Calculated properties

- tetragonal CdAu₂SiTe₄ [I4̄2m]: BEEF-vdW (remark: without LO-TO splitting) highest zone-center phonon frequency 313 cm-1
- monoclinic Al₆WMoTi₄ [C2/m]: PET-OMat-S (machine-learned potential) (remark: without LO-TO splitting) highest zone-center phonon frequency 347 cm-1